Computed values

compound; system; method; remark; result
C₃≡Si• defect near the nitrided SiO2/4H-SiC interface on the (0001) and (000-1) faces; 0.7 Å into the 4H-SiC from interface 1, the Si face, (0001), of 4H-SiC against nitrided SiO2, total charge 0, reaction: Si-H + HCl → Si-Cl + H2; DFT (r2SCAN); "one path at one site in one model; the products have a lower arrangement; only H's modes are counted; not checked against measurements"; "change in forward barrier height due to zero-point energy, for hydrogen -0.084 eV; forward-barrier shift from zero-point motion with deuterium -0.059 eV; zero-point energy correction to the reverse barrier for hydrogen -0.082 eV; zero-point correction to the reverse barrier with deuterium -0.058 eV; ΔZPE of reaction for H -0.002 eV; ZPE correction to ΔE_rxn with D in place of H -0.002 eV"
elementary step H2* → 2H* on Mo(321) with an O precoverage of 10.8 × 10¹⁴ atoms/cm²; simulation cell of 1.11 nm² in the surface plane; rev-vdW-DF2; -; ZPE correction to the forward barrier -0.08 eV
unsaturated As bond with As, Ga and In back-bonds, one each, near the interface of Al2O3 on As-terminated In0.5Ga0.5As(001); 1.3 Å into the In0.5Ga0.5As from interface 1, the upper As-terminated (001) face of In0.5Ga0.5As against Al2O3, total charge 0, reaction: As-H + NH3 → As-NH2 + H2; DFT (r2SCAN); "one path at one site in one model; may include a change elsewhere in the stack; only H's modes are counted, with one too many at the saddle; not checked against measurements"; "change in forward barrier height due to zero-point energy, for hydrogen -0.058 eV; forward-barrier shift from zero-point motion with deuterium -0.041 eV; zero-point energy correction to the reverse barrier for hydrogen 0.109 eV; zero-point correction to the reverse barrier with deuterium 0.077 eV; ΔZPE of reaction for H -0.166 eV; ZPE correction to ΔE_rxn with D in place of H -0.118 eV"
Si dangling bond bonded to two Si atoms and one Ge atom near the SiO2/strained Si0.75Ge0.25(110) interface, Si0.75Ge0.25 at the in-plane lattice constant of Si; 0.8 Å into the Si0.75Ge0.25 from interface 2, total charge +1, reaction: Si-H → bare Si + H in a nearby bond; DFT (r2SCAN); "one path at one site in one model; the products have a lower arrangement; only H's modes are counted; the same calculation in HSE06 missed its lab check"; "change in forward barrier height due to zero-point energy, for hydrogen -0.071 eV; forward-barrier shift from zero-point motion with deuterium -0.050 eV; zero-point energy correction to the reverse barrier for hydrogen -0.069 eV; zero-point correction to the reverse barrier with deuterium -0.049 eV; ΔZPE of reaction for H -0.001 eV; ZPE correction to ΔE_rxn with D in place of H -0.001 eV"